Simulation summary

PBE+D3(BJ) predicts that InGaSeTe (R3m) (remark: doubtful: the gap is so narrow that the bands may be inverted) has a hole effective mass (harmonic mean over directions) of 0.091 m_e.
PBE predicts that ordered Hf0.75Zr0.25O2 (P-42m) (+1% equibiaxial strain in (001)) (remark: doubtful) has a hole effective mass (harmonic mean over directions) of 1.406 m_e.
RPBE gives AlAs (aluminum arsenide) (uniaxially strained by +1.5% along [111]) a hole effective mass (harmonic mean over directions) of 0.239 m_e.
PBE gives NaNbSe2 (P63/mmc) (-1.2% biaxial strain in the (0001) plane) (remark: doubtful) a hole effective mass (harmonic mean over directions) of 0.810 m_e.
GLLB-SC gives Cd6S5Se (P3m1) (+1.6% equibiaxial strain in (10-10)) a hole effective mass (harmonic mean over directions) of 0.475 m_e.
revPBE predicts that cubic SrZrO3 (Pm-3m) (remark: doubtful) has a hole effective mass (harmonic mean over directions) of 1.317 m_e.
LDA+U gives a free-standing 2D crystal of CrMoO6 (ε_biax = -0.5% in plane) a hole effective mass (harmonic mean over directions) of 1.028 m_e, a strain-induced change in total energy of 0.592 meV/atom and an average in-plane stress σ_2D (+ tensile, − compressive) of -0.721 N/m.
r2SCAN predicts that TaSbO5 (Amm2) has a hole effective mass (harmonic mean over directions) of 2.041 m_e.